Calculated properties

formula & space group & functional & result \\
\hline
Pd3Ag8 & C2/m & r2SCAN & orbital-resolved DOS at E$_F$ for Pd 4d (eV⁻¹ per Pd atom) 0.22; orbital-resolved DOS at E$_F$ for Ag 4d (eV⁻¹ per Ag atom) 0.038 \\
ZrPd$_3$Au$_3$ & P6$_3$/m, hexagonal & r2SCAN & orbital-resolved DOS at E$_F$ for Zr 4d (eV⁻¹ per Zr atom) 0.66; orbital-resolved DOS at E$_F$ for Pd 4d (eV⁻¹ per Pd atom) 0.29; orbital-resolved DOS at E$_F$ for Au 5d (eV⁻¹ per Au atom) 0.074 \\
MgAg$_{14}$Sb & Amm2, orthorhombic & r2SCAN & electric field gradient (EFG) V$_{zz}$ at magnesium nuclei -0.49 ×10²¹ V/m²; electric field gradient asymmetry η at the magnesium nucleus 0.33; magnitude of the Mg quadrupole coupling constant 2.34 MHz; highest Mg NQR frequency 0.687 MHz; electric field gradient (EFG) V$_{zz}$ at antimony nuclei -10.5 ×10²¹ V/m²; electric field gradient asymmetry η at the antimony nucleus 0.32 \\
CsZnGaBr$_4$ & P2$_1$/m, monoclinic & r2SCAN+rVV10 & m$_h$* (∥ a) 0.49 m_e; hole effective mass perpendicular to the ab plane 4.1 m_e; hole effective mass along [010] 4.5 m_e \\
Ag5ZnAl & Cmcm & r2SCAN & orbital-resolved DOS at E$_F$ for Ag 4d (eV⁻¹ per Ag atom) 0.044; orbital-resolved DOS at E$_F$ for Zn 3d (eV⁻¹ per Zn atom) 0.004; orbital-resolved DOS at E$_F$ for Al 3p (eV⁻¹ per Al atom) 0.59 \\
CsK$_2$Na$_3$I$_6$ & C2/m, monoclinic & r2SCAN+rVV10 & formation energy relative to the convex hull 33 meV per atom; atomization energy per atom 2.80 eV per atom; ρ$_{calc}$ 3.63 g/cm³; energy of formation including the spin-orbit interaction -1.554 eV per atom \\
LaPt$_3$As & P4/nmm, tetragonal & r2SCAN & orbital-resolved DOS at E$_F$ for La 5d (eV⁻¹ per La atom) 0.40; orbital-resolved DOS at E$_F$ for La 4f (eV⁻¹ per La atom) 0.061; orbital-resolved DOS at E$_F$ for Pt 5d (eV⁻¹ per Pt atom) 0.23; orbital-resolved DOS at E$_F$ for As 4s (eV⁻¹ per As atom) 0.033; orbital-resolved DOS at E$_F$ for As 4p (eV⁻¹ per As atom) 0.24 \\
Mg$_6$RhAu$_3$ & P2$_1$/m, monoclinic & r2SCAN & orbital-resolved DOS at E$_F$ for Rh 4d (eV⁻¹ per Rh atom) 0.38; orbital-resolved DOS at E$_F$ for Au 5d (eV⁻¹ per Au atom) 0.041 \\
Hf$_8$Ti$_2$FeSb$_5$ & I422, tetragonal & r2SCAN + spin-orbit coupling & magnetocrystalline anisotropy constant -1.16 MJ/m³; anisotropy energy E$_{ani}$ -2.3 meV per magnetic atom; spin magnetization 0.07 T \\
KFe(CO3)(PO4) & P21 & r2SCAN+U & density of states effective mass for electrons 15 m_e; effective density of states for electrons at T = 300 K 1.5e+21 cm⁻³; energy separation to the next conduction band of the same spin 0.00 eV; hole effective mass 2.4 m_e; density of states effective mass of holes 6.7 m_e; hole effective density of states (Nv) at 300 K 4.4e+20 cm⁻³ \\
ordered Zr$_{0.5}$Ti$_{0.5}$CuGe$_2$ & P4mm, tetragonal & r2SCAN & V/N 15.7 Å^3/atom \\
Ac2HgOsO8 & C2/m & r2SCAN shifted to the HSE06 gap & long-wavelength refractive index 2.51; optical dielectric constant 6.28; optical constant n at 589 nm 3.01; long-wavelength birefringence 0.251; birefringence (λ = 589 nm) 0.433; E$_{onset}$ (direct absorption, α = 1/μm) 2.23 eV \\
La$_2$Ni$_3$PdSi$_4$ & P$\bar{4}$m2, tetragonal & r2SCAN & average partial charge on lanthanum by Bader partitioning 1.53 e; average partial charge on nickel by Bader partitioning -0.62 e; average partial charge on palladium by Bader partitioning -0.92 e; average partial charge on silicon by Bader partitioning -0.07 e \\
La$_2$CF & R$\bar{3}$m, rhombohedral & r2SCAN & shortest La–C bond length 2.62 Å; shortest La–F bond length 2.77 Å \\
MnPd$_7$As$_2$Te$_2$ & I4/mmm, tetragonal & r2SCAN & DOS at E$_F$ 0.38 per eV per atom \\
CuCrO4 & C2/c & r2SCAN & C$_{11}$ 75.9 GPa; C$_{12}$ 15.5 GPa; C$_{13}$ -4.5 GPa; C$_{22}$ 12.4 GPa; C$_{23}$ 10.0 GPa; C$_{33}$ 63.2 GPa \\
Tl$_2$NpI$_2$Br$_4$ & C2/m, monoclinic & r2SCAN+rVV10 & shortest Np–Br bond length 2.75 Å; shortest Np–I bond length 2.99 Å; shortest Tl–Br bond length 3.38 Å \\
Rh$_2$IrPt & P4/mmm, tetragonal & r2SCAN & 4d orbital population per Rh atom (occupied states) 8.2; Rh 4d-band center vs. E$_F$ (occupied states) -3.13 eV; 5d orbital population per Ir atom (occupied states) 7.8; Ir 5d-band center vs. E$_F$ (occupied states) -3.97 eV; 5d orbital population per Pt atom (occupied states) 8.9; Pt 5d-band center vs. E$_F$ (occupied states) -3.69 eV \\
Sr$_3$CuFe$_2$O$_9$ & P$\bar{3}$m1, trigonal & r2SCAN+U & real dielectric function ε$_1$(633 nm) 1.2; ε$_2$ at 633 nm 4.0 \\
Ra2PtH6 & Cmce & r2SCAN & hole effective mass along [001] 0.50 m_e; hole effective mass along [010] 0.51 m_e; m$_h$* (∥ a) 30 m_e \\
ordered ZrCuSn$_{0.5}$Si$_{0.5}$As & P$\bar{4}$m2, tetragonal & r2SCAN & shortest Cu–As bond length 2.51 Å; shortest Sn–Si bond length 2.67 Å; shortest Zr–As bond length 2.82 Å \\
La$_2$NiIn$_8$ & P4/mmm, tetragonal & r2SCAN & reflectivity for light of wavelength 450 nm 65 %; reflectivity for light of wavelength 550 nm 69 %; reflectivity for light of wavelength 633 nm 67 %; reflectivity for light of wavelength 650 nm 67 % \\
Ti$_3$AgZn$_4$ & Pmmm, orthorhombic & r2SCAN & shortest Ag–Zn bond length 2.68 Å; shortest Ti–Zn bond length 2.68 Å \\
HgZnNiF$_6$ & P$\bar{3}$1c, trigonal & r2SCAN+U & spacing between the uppermost valence band and the next one of like spin 0.00 eV \\